Calculated properties

CaMg$_6$In$_4$ [P$\bar{6}$m2], neutral vacant In site (6-fold site), vs. pure elements, 33 atoms/cell | r2SCAN | defect formation enthalpy ΔH$_f$ 0.97 eV
SrCa$_5$Ag$_6$ [P2/m], neutral Sr on the Ca site (site 3 of 3), vs. pure elements, 24 atoms/cell | PBEsol | defect formation enthalpy ΔH$_f$ 0.22 eV
ordered Sr$_4$As$_{0.5}$P$_{2.5}$ [I$\bar{4}$], neutral H in an interstitial position, vs. pure elements, 28 atoms/cell | PET-MAD-S 1.6 (machine-learned potential) | defect formation enthalpy ΔH$_f$ -0.55 eV
La$_2$Ir [P$\bar{3}$m1], neutral H in an interstitial position, 27-atom supercell, La-rich conditions | r²SCAN+D3(BJ) | defect formation enthalpy ΔH$_f$ -0.82 eV
ordered Sc$_{0.875}$In$_{0.125}$N [Pmmm], neutral vacant N site (site 5 of 5), vs. pure elements, 32 atoms/cell | PBEsol | defect formation enthalpy ΔH$_f$ 2.17 eV
MgZn$_2$Se$_2$Te [P3m1], neutral vacant Se site (site 2 of 4), vs. pure elements, 48 atoms/cell | PET-OMat-S (machine-learned potential) | defect formation enthalpy ΔH$_f$ 3.48 eV
TiNbPdZn [P4mm], neutral Ti on the Pd site, vs. pure elements, 32 atoms/cell | PBEsol | defect formation enthalpy ΔH$_f$ 1.52 eV
Ti6Bi2As [P31m], neutral Bi vacancy, 27-atom cell, from the pure elements | PET-OMat-S (machine-learned potential) | defect formation enthalpy ΔH$_f$ 2.64 eV
In5AlAs5Sb [P3m1], neutral As vacancy (site 5 of 5), 36-atom cell, from the pure elements | LDA (remark: doubtful: it includes the strain energy of another functional's geometry) | defect formation enthalpy ΔH$_f$ 2.83 eV
ordered Hg$_{0.5}$Zn$_{0.5}$Te [P1], neutral vacant Te site (site 5 of 6), vs. pure elements, 24 atoms/cell | vdW-DF-cx (remark: doubtful: it includes the strain energy of another functional's geometry) | defect formation enthalpy ΔH$_f$ 1.79 eV
Mg$_2$NiAg [Fm$\bar{3}$m], neutral vacant Ni site, vs. pure elements, 32 atoms/cell | HSE06 (remark: doubtful: it includes the strain energy of another functional's geometry) | defect formation enthalpy ΔH$_f$ 0.27 eV
Ti$_9$ZnIn$_2$ [P4/mmm], neutral vacant Ti site (site 2 of 4), vs. pure elements, 24 atoms/cell | HSE06 (remark: doubtful: it includes the strain energy of another functional's geometry) | defect formation enthalpy ΔH$_f$ 1.89 eV